formula	space group	system	functional	remark	result
B-tantalum pentoxide	C2/c, no. 15	Ru_i, each chemical potential set to the energy per atom of the pure element	HSE06	a lower state may be missing; a hybrid suits this metal reservoir poorly; not checked against measurements	formation energy (charge 0, Fermi level at VBM) 3.41 eV
β-silicon nitride	-	C_Si, optimal growth conditions for doping, C at 0 eV and Si at -1.6 eV on a chemical-potential scale where the pure elements are 0	r²SCAN with HSE06 band edges	not checked against measurements	formation energy (charge 0, Fermi level at VBM) 4.37 eV; formation energy (charge -1, Fermi level at VBM) 8.59 eV; formation energy (charge -2, Fermi level at VBM) 12.96 eV; defect formation energy at mid-gap 4.37 eV
diamond-cubic germanium	-	Ti_i, optimal growth conditions for doping, Ti at -1.34 eV on a chemical-potential scale where the pure element is 0	r²SCAN with HSE06 band edges	an unsure finite-size correction; a lower state may be missing; not checked against measurements	formation energy (charge +2, Fermi level at VBM) 2.63 eV; formation energy (charge +1, Fermi level at VBM) 2.73 eV; defect formation energy at mid-gap 3.11 eV
HZO (HfZrO4)	P2_1, no. 4	As_O, ordered alloy, 2a site coordinated by 2 Zr, 1 Hf and 1 O at an average distance of 2.21 Å, under the growth conditions most favorable for this defect, Δμ_As = 0 eV and Δμ_O = -4.18 eV relative to the elemental phases	r²SCAN with HSE06 band edges	an unsure finite-size correction; not checked against measurements	formation energy (charge +7, Fermi level at VBM) -10.96 eV; formation energy (charge +6, Fermi level at VBM) -8.49 eV; formation energy (charge +5, Fermi level at VBM) -7.42 eV; formation energy (charge +4, Fermi level at VBM) -4.69 eV
wurtzite CdS	P63mc	Ag on Cd's site, in the growth that favours it most, with chemical potentials relative to the elements of -0.12 eV for Ag and -1.49 eV for Cd	r²SCAN+rVV10 with HSE06 band edges	not checked against measurements	formation energy (charge +2, Fermi level at VBM) 1.36 eV; formation energy (charge -1, Fermi level at VBM) 1.85 eV; defect formation energy at mid-gap 0.73 eV
zirconium silicate (ZrSiO4)	I4_1/amd, no. 141	As_O, each chemical potential set to the energy per atom of the pure element	HSE06	an unsure finite-size correction; not checked against measurements	formation energy (charge +5, Fermi level at VBM) -4.50 eV
GeSi3	P-4m2, no. 115	Pd_Si, ordered alloy, 1c site with 4 Si nearest neighbors at an average distance of 2.36 Å, under the growth conditions most favorable for the defect, Δμ_Pd = -1.02 eV and Δμ_Si = 0 eV relative to the elemental phases	r²SCAN with HSE06 band edges	not checked against measurements	formation energy (charge +2, Fermi level at VBM) 1.80 eV; formation energy (charge +1, Fermi level at VBM) 1.83 eV; formation energy (charge 0, Fermi level at VBM) 2.14 eV; formation energy (charge -1, Fermi level at VBM) 2.86 eV; formation energy (charge -2, Fermi level at VBM) 4.14 eV; defect formation energy at mid-gap 2.14 eV
anosovite-type tantalum(V) nitride	-	O_i, with Δμ_O = -3.82 eV relative to the elemental phase	r²SCAN with HSE06 band edges	a lower state may be missing; not checked against measurements	formation energy (charge 0, Fermi level at VBM) 3.10 eV; formation energy (charge -2, Fermi level at VBM) 6.37 eV; defect formation energy at mid-gap 3.10 eV
zinc-blende GeSi	-	erbium-for-germanium substitution, growth conditions Δμ_Er = 0 eV and Δμ_Ge = 0 eV, measured from the elemental solids or gases	r²SCAN with HSE06 band edges	the guest's 4f shell is frozen; not checked against measurements	formation energy (charge -1, Fermi level at VBM) 2.75 eV; defect formation energy at mid-gap 2.20 eV
polar orthorhombic hafnium oxide	Pca2_1, no. 29	B_O, substitutional 4a site bonded to 3 Hf and 1 O, mean bond length at the site 2.21 Å, atoms exchanged with the pure elemental phases	HSE06	not checked against measurements	formation energy (charge +3, Fermi level at VBM) -2.53 eV; formation energy (charge +2, Fermi level at VBM) 1.33 eV; formation energy (charge +1, Fermi level at VBM) 5.24 eV; formation energy (charge 0, Fermi level at VBM) 9.35 eV; formation energy (charge -1, Fermi level at VBM) 13.56 eV; formation energy (charge -3, Fermi level at VBM) 22.89 eV
Al3YN4	Cm, no. 8	Ni_Al, atomically ordered alloy, substitution at the 2a Wyckoff site, 4 neighbouring N atoms, average site–N distance 1.96 Å, atoms exchanged with the pure elements	HSE06	a hybrid suits this metal reservoir poorly; not checked against measurements	formation energy (charge -2, Fermi level at VBM) 8.11 eV
indium gallium zinc oxide (ZnInGaO4)	R3m, no. 160	Pt_Zn, optimal growth conditions for doping, Pt at 0 eV and Zn at -2.03 eV on a chemical-potential scale where the pure elements are 0	r²SCAN with HSE06 band edges	the defect may not keep this charge in a larger cell; an unsure finite-size correction; not checked against measurements	formation energy (charge +4, Fermi level at VBM) -1.31 eV
alpha-GeTe	R3m	Zr on Ge's site, in the growth that favours it most, with chemical potentials relative to the elements of -3.28 eV for Zr and 0 eV for Ge	r²SCAN+rVV10 with HSE06 band edges	not converged with the cell's size; not checked against measurements	formation energy (charge +1, Fermi level at VBM) 1.94 eV
bixbyite In2O3	Ia-3	Sn on In's site, on the 8a site with 6 O neighbours at a mean 2.18 Å, in the growth that favours it most, with chemical potentials relative to the elements of 0 eV for Sn and -0.42 eV for In	r²SCAN with HSE06 band edges + a hydrogenic model with r²SCAN's band mass	not checked against measurements	formation energy (charge 0, Fermi level at VBM) -0.52 eV
zincblende gallium arsenide	-	Ag_Ga, optimal growth conditions for doping, Ag at 0 eV and Ga at -0.9 eV on a chemical-potential scale where the pure elements are 0	r²SCAN with HSE06 band edges	not checked against measurements	formation energy (charge 0, Fermi level at VBM) 1.81 eV; formation energy (charge -1, Fermi level at VBM) 2.17 eV; formation energy (charge -2, Fermi level at VBM) 2.80 eV; defect formation energy at mid-gap 1.44 eV
zincblende zinc telluride	-	Al_Zn, optimal growth conditions for doping, Al at 0 eV and Zn at -0.14 eV on a chemical-potential scale where the pure elements are 0	r²SCAN+rVV10 with HSE06 band edges	not checked against measurements	formation energy (charge +1, Fermi level at VBM) -0.89 eV; formation energy (charge -1, Fermi level at VBM) 3.55 eV; defect formation energy at mid-gap 0.27 eV
magnesium oxide (MgO)	Fm-3m, no. 225	Ti_i, optimal growth conditions for doping, Ti at -0.07 eV on a chemical-potential scale where the pure element is 0	r²SCAN with HSE06 band edges	a lower state may be missing; not checked against measurements	formation energy (charge +2, Fermi level at VBM) 1.46 eV; formation energy (charge +1, Fermi level at VBM) 6.36 eV; formation energy (charge 0, Fermi level at VBM) 12.71 eV
tetragonal lead titanate	-	Si_Pb, optimal growth conditions for doping, Si at -3.77 eV and Pb at 0 eV on a chemical-potential scale where the pure elements are 0	r²SCAN with HSE06 band edges	not checked against measurements	formation energy (charge +2, Fermi level at VBM) -0.65 eV; defect formation energy at mid-gap 2.41 eV
trigonal yttrium oxyfluoride	-	Si_O, optimal growth conditions for doping, Si at -0.2 eV and O at -5.53 eV on a chemical-potential scale where the pure elements are 0	r²SCAN with HSE06 band edges	not checked against measurements	formation energy (charge +2, Fermi level at VBM) -1.97 eV; formation energy (charge +1, Fermi level at VBM) 2.28 eV; formation energy (charge -1, Fermi level at VBM) 10.81 eV; formation energy (charge -2, Fermi level at VBM) 15.71 eV; formation energy (charge -3, Fermi level at VBM) 22.14 eV
2H-MoTe2	P63/mmc	Y on Mo's site, in the growth that favours it most, with chemical potentials relative to the elements of -4.07 eV for Y and -0.72 eV for Mo	r²SCAN+rVV10 with HSE06 band edges	not checked against measurements	formation energy (charge 0, Fermi level at VBM) 2.62 eV; formation energy (charge -1, Fermi level at VBM) 3.09 eV; formation energy (charge -2, Fermi level at VBM) 3.88 eV; formation energy (charge -3, Fermi level at VBM) 4.96 eV; defect formation energy at mid-gap 2.49 eV
zeta-niobium pentoxide	-	Cr_Nb, optimal growth conditions for doping, Cr at -4.59 eV and Nb at -7.36 eV on a chemical-potential scale where the pure elements are 0	r²SCAN with HSE06 band edges	not checked against measurements	formation energy (charge +1, Fermi level at VBM) -0.12 eV; formation energy (charge 0, Fermi level at VBM) 1.69 eV; formation energy (charge -1, Fermi level at VBM) 3.93 eV; formation energy (charge -2, Fermi level at VBM) 6.21 eV; defect formation energy at mid-gap 1.69 eV
cubic diamond (carbon)	-	In_C, optimal growth conditions for doping, In at 0 eV and C at 0.12 eV on a chemical-potential scale where the pure elements are 0	r²SCAN with HSE06 band edges	not converged with the cell's size; the defect may not keep this charge in a larger cell; an unsure finite-size correction; not checked against measurements	formation energy (charge +3, Fermi level at VBM) 15.14 eV
bixbyite yttrium oxide	-	F_i, each chemical potential set to the energy per atom of the pure element	HSE06	a lower state may be missing; the guest may have taken a host atom's site; not checked against measurements	formation energy (charge +1, Fermi level at VBM) -3.04 eV
h-boron nitride	P6_3/mmc, no. 194	Si_B, optimal growth conditions for doping, Si at 0 eV and B at -0.47 eV on a chemical-potential scale where the pure elements are 0	r²SCAN+rVV10 with HSE06 band edges	not converged with the cell's size; not checked against measurements	formation energy (charge +1, Fermi level at VBM) -0.38 eV; formation energy (charge 0, Fermi level at VBM) 3.17 eV; formation energy (charge -1, Fermi level at VBM) 6.86 eV; defect formation energy at mid-gap 2.37 eV